First-principles data

r²SCAN+rVV10 with HSE06 band edges run on YMgAlSe4 (Imma), Mg-on-Y antisite (Mg_Y) (remark: further charges may be stable) finished: (−/0) charge transition level above the VBM = 0.41 eV, (−/0) charge transition level below the CBM = 0.99 eV
r²SCAN with HSE06 band edges run on Ba4Sb6O19 (I23), vacancy on the Sb sublattice (V_Sb) finished: (3−/−) charge transition level above the VBM = 1.68 eV, (3−/−) charge transition level below the CBM = 1.10 eV, (5−/4−) charge transition level above the VBM = 2.63 eV, (5−/4−) charge transition level below the CBM = 0.15 eV
HSE06 hybrid DFT run on MgCdSn2As4 (I-4), Li on Cd's site finished: (−/0) charge transition level above the VBM = 0.02 eV, (−/0) charge transition level below the CBM = 0.82 eV
HSE06 hybrid DFT run on CdZn3Te4 (P-43m), Te self-interstitial (Te_i) finished: (+/2+) charge transition level above the VBM = 0.36 eV, (+/2+) charge transition level below the CBM = 1.68 eV, (0/+) charge transition level above the VBM = 0.42 eV, (0/+) charge transition level below the CBM = 1.62 eV
HSE06 hybrid DFT run on Ba2TiS4 (P21/m), Ti self-interstitial (Ti_i) finished: (3+/4+) charge transition level above the VBM = 0.07 eV, (3+/4+) charge transition level below the CBM = 3.23 eV, (2+/3+) charge transition level above the VBM = 1.27 eV, (2+/3+) charge transition level below the CBM = 2.03 eV, (+/2+) charge transition level above the VBM = 2.38 eV, (+/2+) charge transition level below the CBM = 0.92 eV
HSE06 hybrid DFT run on Si2SeS3 (Cm), N on Se's site finished: (−/0) charge transition level above the VBM = 0.97 eV, (−/0) charge transition level below the CBM = 2.52 eV
HSE06 hybrid DFT run on K2Ge(IO3)6 (R-3), Ga on Ge's site finished: (−/3+) charge transition level above the VBM = 0.88 eV, (−/3+) charge transition level below the CBM = 3.65 eV
HSE06 hybrid DFT run on CuInSiS4 (I-4), vacancy on the S sublattice (V_S) finished: (0/2+) charge transition level above the VBM = 0.58 eV, (0/2+) charge transition level below the CBM = 2.14 eV, (−/0) charge transition level above the VBM = 2.59 eV, (−/0) charge transition level below the CBM = 0.13 eV
r²SCAN with HSE06 band edges run on La4Zr3O12 (P1), F on O's site, site 1a at 0.66 0.49 0.18 finished: (0/+) charge transition level above the VBM = 4.53 eV, (0/+) charge transition level below the CBM = 0.95 eV, (−/0) charge transition level above the VBM = 5.32 eV, (−/0) charge transition level below the CBM = 0.16 eV
r²SCAN with HSE06 band edges run on Li2O2 (C2/m), Li vacancy (remark: further charges may be stable) finished: (−/0) charge transition level above the VBM = 2.06 eV, (−/0) charge transition level below the CBM = 2.85 eV
HSE06 hybrid DFT run on ZnGa4As4S (R3m), Ga-on-Zn antisite (Ga_Zn) (remark: further charges may be stable) finished: (−/+) charge transition level above the VBM = 1.37 eV, (−/+) charge transition level below the CBM = 0.05 eV
r²SCAN+rVV10 with HSE06 band edges run on CdIn4As4Se (R3m), interstitial H atom (H_i) finished: (0/+) charge transition level above the VBM = 0.43 eV, (0/+) charge transition level below the CBM = 0.01 eV